We ran r2SCAN on CeAgVO5 in C2/c and found that its ⟨q_Bader⟩(Ag) is 0.72 e, its ⟨q_Bader⟩(Ce) is 2.46 e, its ⟨q_Bader⟩(V) is 2.27 e and its ⟨q_Bader⟩(O) is -1.09 e. We ran r2SCAN on La2FeIr3P4 in P-4m2 and found that its shortest Ir–P bond length is 2.36 Å, its shortest Fe–P bond length is 2.44 Å and its shortest La–P bond length is 3.12 Å. We ran r2SCAN on Sc6NS5 in C2/m and found that its orbital-resolved DOS at E_F for Sc 3d (eV⁻¹ per Sc atom) is 0.80, its orbital-resolved DOS at E_F for N 2p (eV⁻¹ per N atom) is 0.034 and its orbital-resolved DOS at E_F for S 3p (eV⁻¹ per S atom) is 0.056. When BaLaSe2 in P6_3/mmc is calculated with r2SCAN+rVV10, the DOS-weighted average of E − E_F over occupied Se 4p states is -4.05 eV. When EuNi2P4 in Fddd is calculated with r2SCAN, the worst-axis ρ_0λ is 39.5 ×10⁻¹⁶ Ω m². When Sr2AgAu4Ge3 in P-4m2 is calculated with r2SCAN, the number of electrons in occupied 4d states per Ag atom is 9.9, the DOS-weighted average of E − E_F over occupied Ag 4d states is -4.78 eV, the number of electrons in occupied 5d states per Au atom is 9.7, the DOS-weighted average of E − E_F over occupied Au 5d states is -4.97 eV, the number of electrons in occupied 4s states per Ge atom is 1.7 and the DOS-weighted average of E − E_F over occupied Ge 4s states is -8.57 eV. We ran r2SCAN on Ba2Zn4SnSi3 in P4mm and found that its number of electrons in occupied 5p states per Ba atom is 6.0, its DOS-weighted average of E − E_F over occupied Ba 5p states is -13.75 eV, its number of electrons in occupied 3d states per Zn atom is 10, its DOS-weighted average of E − E_F over occupied Zn 3d states is -7.69 eV, its number of electrons in occupied 5s states per Sn atom is 1.6 and its DOS-weighted average of E − E_F over occupied Sn 5s states is -7.82 eV. When C4H6O6 in P2_1 is calculated with r2SCAN+rVV10 shifted to the HSE06 gap, the long-wavelength refractive index is 1.60, the optical dielectric constant is 2.55, the refractive index at 589 nm is 1.61, the static electronic birefringence is 0.070, the optical birefringence at 589 nm is 0.073 and the Abbe number V_d is 64. When C3H10CuO8 in P-1 is calculated with r2SCAN+rVV10, the ⟨q_Bader⟩(Cu) is 1.31 e, the ⟨q_Bader⟩(H) is 0.53 e, the ⟨q_Bader⟩(C) is 1.13 e and the ⟨q_Bader⟩(O) is -1.25 e. When YCo2Ga3 in P6/mmm is calculated with r2SCAN, the imaginary part of the interband dielectric function at 0.5 eV is 78, the imaginary part of the interband dielectric function at 0.75 eV is 41, the imaginary part of the interband dielectric function at 1 eV is 42, the imaginary part of the interband dielectric function at 1.25 eV is 26, the imaginary part of the interband dielectric function at 1.5 eV is 30 and the imaginary part of the interband dielectric function at 2 eV is 17. When LiLa2MnSe5 in Cmc2_1 is calculated with r2SCAN, the shortest Li–Se bond length is 2.47 Å, the shortest Mn–Se bond length is 2.50 Å and the shortest La–Se bond length is 3.02 Å. We ran r2SCAN on Sr2NiZn2As3 in P63/mmc and found that its average Bader volume of Sr is 19.0 Å³, its average Bader volume of Ni is 18.4 Å³, its average Bader volume of Zn is 15.3 Å³ and its average Bader volume of As is 29.6 Å³. When Cs2UBr2Cl4 in I4/mmm is calculated with r2SCAN+U, the VB effective density of states at 300 K is 1.9e+21 per cm³, the valence-band separation E_v1 − E_v2 within the VBM spin channel is 0.00 eV and the energy spacing ΔE between the α- and β-spin valence-band tops is 1.03 eV. We ran r2SCAN+rVV10 on BaTi4Te8 in R-3m and found that its calculated band gap is 0.00 eV. We ran r2SCAN+rVV10 on Rb2BaPbBr6 in P2_1/c and found that its average Bader volume of Rb is 29.8 Å³, its average Bader volume of Ba is 28.1 Å³, its average Bader volume of Pb is 25.1 Å³ and its average Bader volume of Br is 45.5 Å³. When C13H9AgN4O3 in Cc is calculated with r2SCAN+rVV10, the Pugh ratio (K/G) is 2.36, the speed of longitudinal sound waves is 3.63 km s⁻¹, the sound velocity v_T (shear mode) is 1.89 km s⁻¹, the v_m is 2.11 km s⁻¹, the Debye temperature is 295 K and the theoretical minimum κ_L is 0.90 W/m·K. We ran r2SCAN on NbRu2Zn in P4/mmm and found that its number of electrons in occupied 4d states per Nb atom is 4.0, its DOS-weighted average of E − E_F over occupied Nb 4d states is -2.97 eV, its number of electrons in occupied 4d states per Ru atom is 7.5, its DOS-weighted average of E − E_F over occupied Ru 4d states is -2.28 eV, its number of electrons in occupied 3d states per Zn atom is 9.9 and its DOS-weighted average of E − E_F over occupied Zn 3d states is -6.94 eV. When KTaS4 in C2/c is calculated with r2SCAN+rVV10, the Ta quadrupolar coupling magnitude is 1569 MHz and the highest nuclear quadrupole resonance frequency of tantalum is 308 MHz. We ran r2SCAN on YHf4Ru5 in P4/mmm (remark: metallic, and in good metals electrons carry most of the heat) and found that its Pugh ratio (K/G) is 1.96, its speed of longitudinal sound waves is 4.99 km s⁻¹, its sound velocity v_T (shear mode) is 2.75 km s⁻¹, its v_m is 3.06 km s⁻¹, its Debye temperature is 352 K and its theoretical minimum κ_L is 0.87 W/m·K. When KCuZrTeS2 in Cmcm is calculated with HSE06, the calculated band gap is 0.34 eV. When TiF4 in I4/mmm is calculated with r2SCAN+rVV10 shifted to the HSE06 gap, the long-wavelength refractive index is 1.69, the optical dielectric constant is 2.86, the refractive index at 589 nm is 1.72, the static electronic birefringence is 0.254, the optical birefringence at 589 nm is 0.274 and the Abbe number V_d is 37. We ran r2SCAN+U+rVV10 on C3H7NNiO7 in P2_12_12_1 and found that its nitrogen electric field gradient (V_zz) is 8.67 ×10²¹ V/m², its asymmetry parameter of the electric field gradient at N is 0.16, its N quadrupolar coupling magnitude is 4.28 MHz, its highest nuclear quadrupole resonance frequency of nitrogen is 3.38 MHz, its nickel electric field gradient (V_zz) is -1.22 ×10²¹ V/m² and its asymmetry parameter of the electric field gradient at Ni is 0.75. We ran r2SCAN on RuIrTe4 in P2/m and found that its imaginary part of the interband dielectric function at 0.5 eV is 12, its imaginary part of the interband dielectric function at 0.75 eV is 6.1, its imaginary part of the interband dielectric function at 1 eV is 4.7, its imaginary part of the interband dielectric function at 1.25 eV is 4.1, its imaginary part of the interband dielectric function at 1.5 eV is 8.3 and its imaginary part of the interband dielectric function at 2 eV is 15. When ZrV(PO4)2 in C2/m is calculated with r2SCAN+U, the average volume per atom is 11.9 A^3/atom. When La2FeZnC in P4/mmm is calculated with r2SCAN, the orbital-resolved DOS at E_F for La 5d (eV⁻¹ per La atom) is 0.87, the orbital-resolved DOS at E_F for La 4f (eV⁻¹ per La atom) is 0.098, the orbital-resolved DOS at E_F for Fe 3d (eV⁻¹ per Fe atom) is 0.64, the orbital-resolved DOS at E_F for Zn 3d (eV⁻¹ per Zn atom) is 0.011 and the orbital-resolved DOS at E_F for C 2p (eV⁻¹ per C atom) is 0.14. We ran r2SCAN on CsK2ScF6 in P21/c and found that its effective mass of holes at 2° to the ab-plane normal is 10 m0 and its hole effective mass along the b axis is 40 m0. We ran r2SCAN on Nb3BAs in Cmcm and found that its formation energy is -0.66 eV/atom. When Bi3W2SbO12 in P1 is calculated with r2SCAN, the stiffness matrix element C44 is 50.6 GPa, the stiffness matrix element C55 is 68.5 GPa, the stiffness matrix element C66 is 37.6 GPa, the stiffness matrix element C14 is -10.2 GPa, the stiffness matrix element C15 is -2.4 GPa and the stiffness matrix element C16 is 1.6 GPa. We ran r2SCAN on Ta4ZnSi in P4/mcc and found that its R(450 nm) is 51 %, its R(550 nm) is 54 %, its R(633 nm) is 54 % and its R(650 nm) is 55 %. We ran r2SCAN on ScMgPd14 in P4/mmm and found that its average volume per atom is 15.2 A^3/atom. We ran r2SCAN on ReOs3 in P6_3/mmc and found that its shortest Re–Os bond length is 2.68 Å. When CsCu2H3 in Cmcm is calculated with r2SCAN, the c-axis hole mass m_h,c is 0.40 m0, the hole eff. mass (a direction) is 5.4 m0 and the hole effective mass along the b axis is 5.8 m0.